{"compound": "Ba₆AgTe₂I₃", "space_group": "C2/m", "method": "r²SCAN+rVV10", "Ag 4d partial density of states at the Fermi level per eV per Ag atom": 0.036, "Ba 5d partial density of states at the Fermi level per eV per Ba atom": 0.53, "Te 5s partial density of states at the Fermi level per eV per Te atom": 0.002, "Te 5p partial density of states at the Fermi level per eV per Te atom": 0.038, "I 5p partial density of states at the Fermi level per eV per I atom": 0.020}
{"compound": "V₃Mo₃Ru", "space_group": "P2₁/m", "method": "r²SCAN", "V 3d partial density of states at the Fermi level per eV per V atom": 0.61, "Mo 4d partial density of states at the Fermi level per eV per Mo atom": 0.34, "Ru 4d partial density of states at the Fermi level per eV per Ru atom": 0.33}